DFT results

| Crystal | Space group | System | Functional | Remark | Quadrupole coupling constant C_Q(²⁷Al) [MHz] | Integrated spin magnetization in the atom's Voronoi volume [electrons] |
|---|---|---|---|---|---|---|
| α-aluminum(III) oxide | - | Ca_Al–Ga_Al center, charge 0, spin 1/2, about C1 symmetry, nucleus: Al with 6 O at 1.85 to 1.97 Å, 1.87 Å from the atom with the most spin | DD-PBE0 on HSE06 geometries | - | -1.47 | -0.005 |
| wurtzite aluminium nitride | No. 186 | Ge_Al–Zn_Al center, charge -1, spin 1/2, about C1 symmetry, nucleus: Al with 4 N at 1.89 to 1.90 Å, 5.21 Å from the atom with the most spin | r2SCAN on HSE06 geometries | this charge is never the stable one | 1.90 | 0.004 |